Calculated properties

chalcopyrite magnesium silicon arsenide
functional: Boltzmann equation in r2SCAN
wave-like tunneling fraction of the lattice thermal conductivity at 300 K from the Boltzmann transport equation with r2SCAN: 1.00 %
ratio of maximum to minimum directional lattice thermal conductivity at 300 K from the Boltzmann transport equation with the r2SCAN functional: 1.01
lowest directional κL at 300 K (r2SCAN, phonon BTE): 21.06 W m-1 K-1
r2SCAN BTE mode-averaged phonon linewidth normalized by frequency at 300 K: 0.50 %
r²SCAN-calculated mean κph at 300 K: 21.2 W m-1 K-1

HfZrMo4 in F-43m
functional: anisotropic Eliashberg theory in r2SCAN
anisotropic Migdal–Eliashberg critical temperature Tc calculated with r²SCAN: 0.0 K

sodium thallium thorium telluride NaTl₃Th₂Te₆ in No. 12
functional: r2SCAN+rVV10
incompressibility: 30 GPa

indium molybdenum oxide In₂MoO₆ in No. 136
functional: r²SCAN
calculated electronic band gap: 1.3 eV